DFT results

compound	space group	system	method	remark	isotropic ⁹¹Zr HFCC [MHz]
monoclinic zirconium oxide	P2_1/c	gallium replacing zirconium adjacent to a fluorine interstitial, charge -1, spin 1/2, about C1 symmetry, nucleus: Zr with 8 O at 2.05 to 2.36 Å, 2.22 Å from the atom with the most spin	HSE06	this charge is never the stable one; the isotropic part is numerically unsure by about 3 MHz; the isotropic part lacks core polarization	14.0
HfZrO4	Pc	Sr on Hf's site next to Ti on Hf's site, polar orthorhombic phase, Hf and Zr in alternate (001) planes, charge -1, spin 1/2, about C1 symmetry, nucleus: Zr with 7 O at 2.02 to 2.30 Å, 3.97 Å from the atom with the most spin	DD-PBE0 on HSE06 geometries	this charge is never the stable one; the isotropic part is numerically unsure by about 3 MHz; the isotropic part lacks core polarization	-18.8